Calculated properties

| formula | space group | case | theory | density of states within about 0.4 eV of the Fermi level [states/eV per atom] |
|---|---|---|---|---|
| ordered In0.5Al0.5As | P-3m1, trigonal | Sn_As, Sn doping level: 25% | r2SCAN+D3(BJ) | 0.288 |